Simulation summary

formula  symmetry  theory  result
Mg2Ru5SiP2  P4/mbm  r2SCAN  ħω_p (intraband, unscreened) 3.54 eV; lowest of the three principal unscreened plasma energies 2.83 eV; lowest bulk plasmon energy 22.20 eV; fraction of incident sunlight absorbed by an opaque specimen 51 %; luminous transmittance T_lum for a 10 nm thin film 30 %; spectral extent of optical hyperbolicity 0.00 eV
La₆Sb₂As₃Se  C2/m, No. 12  r²SCAN+rVV10  ħω_p (intraband, unscreened) 2.71 eV; lowest of the three principal unscreened plasma energies 2.59 eV; lowest bulk plasmon energy 0.78 eV; width of the transparency window above the plasmon 0.25 eV; fraction of incident sunlight absorbed by an opaque specimen 67 %; luminous transmittance T_lum for a 10 nm thin film 47 %
ScZr2  P6/mmm  r2SCAN  ħω_p (intraband, unscreened) 3.92 eV; lowest of the three principal unscreened plasma energies 3.45 eV; lowest bulk plasmon energy 8.38 eV; fraction of incident sunlight absorbed by an opaque specimen 42 %; luminous transmittance T_lum for a 10 nm thin film 17 %; spectral extent of optical hyperbolicity 0.00 eV
RhZn4Ga  C2/c  r2SCAN  ħω_p (intraband, unscreened) 3.74 eV; lowest of the three principal unscreened plasma energies 3.61 eV; lowest bulk plasmon energy 14.47 eV; fraction of incident sunlight absorbed by an opaque specimen 40 %; luminous transmittance T_lum for a 10 nm thin film 17 %; spectral extent of optical hyperbolicity 0.00 eV
Ag₅Sb₃  Cmmm, No. 65  r2SCAN  ħω_p (intraband, unscreened) 5.74 eV; lowest of the three principal unscreened plasma energies 5.00 eV; lowest bulk plasmon energy 12.67 eV; plasmonic quality factor −ε1/ε2 at 633 nm 0.71; fraction of incident sunlight absorbed by an opaque specimen 30 %; luminous transmittance T_lum for a 10 nm thin film 23 %
InGa  P2₁/m, No. 11  r2SCAN  ħω_p (intraband, unscreened) 9.18 eV; lowest of the three principal unscreened plasma energies 8.34 eV; lowest bulk plasmon energy 12.13 eV; plasmonic quality factor −ε1/ε2 at 633 nm 1.4; fraction of incident sunlight absorbed by an opaque specimen 15 %; luminous transmittance T_lum for a 10 nm thin film 11 %
Sr₂Ir₄SnAs₃  P4̄m2, No. 115  r2SCAN  ħω_p (intraband, unscreened) 3.58 eV; lowest of the three principal unscreened plasma energies 2.74 eV; lowest bulk plasmon energy 17.01 eV; plasmonic quality factor −ε1/ε2 at 633 nm 0.24; fraction of incident sunlight absorbed by an opaque specimen 46 %; luminous transmittance T_lum for a 10 nm thin film 36 %
Sc2Pt6B  R-3m  r2SCAN  ħω_p (intraband, unscreened) 3.37 eV; lowest of the three principal unscreened plasma energies 2.66 eV; lowest bulk plasmon energy 20.76 eV; fraction of incident sunlight absorbed by an opaque specimen 44 %; luminous transmittance T_lum for a 10 nm thin film 16 %; spectral extent of optical hyperbolicity 0.00 eV
Ti₃Nb₃Al₂  Pmmm, No. 47  r2SCAN  ħω_p (intraband, unscreened) 3.37 eV; lowest of the three principal unscreened plasma energies 2.50 eV; lowest bulk plasmon energy 17.86 eV; fraction of incident sunlight absorbed by an opaque specimen 39 %; luminous transmittance T_lum for a 10 nm thin film 17 %; spectral extent of optical hyperbolicity 0.00 eV
CuZn2Ga  Cmcm  r2SCAN  ħω_p (intraband, unscreened) 7.04 eV; lowest of the three principal unscreened plasma energies 5.28 eV; lowest bulk plasmon energy 13.60 eV; plasmonic quality factor −ε1/ε2 at 633 nm 0.17; fraction of incident sunlight absorbed by an opaque specimen 29 %; luminous transmittance T_lum for a 10 nm thin film 8 %
Sc₃Te₂Se₂  C2/m, No. 12  r²SCAN+rVV10  ħω_p (intraband, unscreened) 2.90 eV; lowest of the three principal unscreened plasma energies 2.62 eV; lowest bulk plasmon energy 1.11 eV; width of the transparency window above the plasmon 0.00 eV; fraction of incident sunlight absorbed by an opaque specimen 69 %; luminous transmittance T_lum for a 10 nm thin film 53 %
Ca₂PdAg  P2₁/m, No. 11  r2SCAN  ħω_p (intraband, unscreened) 4.52 eV; lowest of the three principal unscreened plasma energies 3.99 eV; lowest bulk plasmon energy 8.76 eV; plasmonic quality factor −ε1/ε2 at 633 nm 0.82; fraction of incident sunlight absorbed by an opaque specimen 39 %; luminous transmittance T_lum for a 10 nm thin film 41 %
Y₄MgIr  F4̄3m, No. 216  r2SCAN  ħω_p (intraband, unscreened) 1.35 eV; lowest bulk plasmon energy 12.14 eV; fraction of incident sunlight absorbed by an opaque specimen 42 %; luminous transmittance T_lum for a 10 nm thin film 23 %; mean interband ε″ (800–2500 nm) 36
Y₃Zn₃Ge₂  Cmcm, No. 63  r2SCAN  ħω_p (intraband, unscreened) 2.79 eV; lowest of the three principal unscreened plasma energies 2.21 eV; lowest bulk plasmon energy 14.24 eV; fraction of incident sunlight absorbed by an opaque specimen 50 %; luminous transmittance T_lum for a 10 nm thin film 29 %; spectral extent of optical hyperbolicity 0.00 eV
YScPtAu  F4̄3m, No. 216  r2SCAN  ħω_p (intraband, unscreened) 5.95 eV; lowest bulk plasmon energy 12.13 eV; plasmonic quality factor −ε1/ε2 at 633 nm 0.67; fraction of incident sunlight absorbed by an opaque specimen 38 %; luminous transmittance T_lum for a 10 nm thin film 56 %; mean interband ε″ (800–2500 nm) 13
Ca4GeAs  P4/mmm  r2SCAN  ħω_p (intraband, unscreened) 2.61 eV; lowest of the three principal unscreened plasma energies 2.52 eV; lowest bulk plasmon energy 0.89 eV; width of the transparency window above the plasmon 0.56 eV; fraction of incident sunlight absorbed by an opaque specimen 70 %; luminous transmittance T_lum for a 10 nm thin film 53 %